We ran r2SCAN+rVV10 on ScSiGe (Cmcm, No. 63) and found that its volume is 17.4 Å^3/atom. We ran PBEsol+D3(BJ) on Au₅MgP (P4/mmm, No. 123) and found that its volume is 16.9 Å^3/atom. We ran DFT (LDA) on GaInB₂As₄ (Cm, No. 8) (under an applied pressure of 5 GPa) and found that its volume is 17.5 Å^3/atom. When RbAuF6 (R-3) (+0.5% biaxial strain in the (0001) plane) is calculated with SevenNet-0 (machine-learned potential), the volume is 17.9 Å^3/atom.